DFT results

1. Hf₂LiCl₆ (No. 162), under an applied pressure of 1 GPa: OFR2 density of states within about 0.2 eV of the Fermi level 0.769 states/eV per atom